{"formula": "Mg14MnVO16", "sg": "P4/mmm", "xc": "r2SCAN+U", "mean phonon frequency (Mg) [cm-1]": 343, "mean phonon frequency (Mn) [cm-1]": 227, "mean phonon frequency (V) [cm-1]": 293, "mean phonon frequency (O) [cm-1]": 440}